Relaxed structures from a DFT study of the gas-phase oxygen transfer Rh(hfac)(CO)2 + N2O → RhO(hfac)(CO)2 + N2; hfac: hexafluoroacetylacetonate

They can include metastable forms and fragments. Learned potentials proposed many of the starting structures.

A free molecule (7 C, 6 F, 1 H, 5 O and 1 Rh atoms, triplet), relaxed in ωB97X-D3(BJ):
20
pbc="F F F"
Rh 0.073 1.311 1.969
C -1.7 0.589 2.606
O -2.7 0.178 2.919
C 1.627 2.401 1.283
O 2.481 2.999 0.858
O 0.551 1.654 3.639
O 0.877 -0.747 1.168
C 0.699 -1.245 0.047
C -0.032 -0.7 -1.039
H -0.099 -1.26 -1.968
C -0.667 0.532 -0.949
O -0.722 1.346 0.019
C -1.444 1.055 -2.179
F -1.407 0.209 -3.221
F -2.732 1.255 -1.857
F -0.929 2.227 -2.584
C 1.372 -2.63 -0.143
F 1.185 -3.139 -1.373
F 2.694 -2.53 0.064
F 0.873 -3.505 0.744

A free molecule (7 C, 6 F, 1 H, 5 O and 1 Rh atoms, singlet), relaxed in ωB97X-D3(BJ):
20
pbc="F F F"
Rh 0.1 1.206 1.915
C -1.554 0.367 2.716
O -2.47 -0.08 3.192
C 1.767 2.215 1.381
O 2.694 2.794 1.115
O 0.176 2.137 3.393
O 0.818 -0.653 1.127
C 0.66 -1.183 0.002
C -0.057 -0.69 -1.095
H -0.105 -1.269 -2.013
C -0.712 0.545 -1.015
O -0.76 1.336 -0.043
C -1.494 1.059 -2.247
F -1.447 0.204 -3.281
F -2.783 1.249 -1.926
F -0.986 2.231 -2.656
C 1.371 -2.552 -0.122
F 1.214 -3.106 -1.334
F 2.686 -2.407 0.099
F 0.883 -3.406 0.79
